| crystal | symmetry | case | method | surface energy [J/m²] |
|---|---|---|---|---|
| Heusler Au₂ZrIn(111) slab | - | outermost layer a half layer of In, subsurface Au | r2SCAN | 0.99 |
| tetragonal BaAl₂Ge₂(103) slab | I4/mmm, no. 139 | outermost layer Al, subsurface Ge | r2SCAN | 0.56 |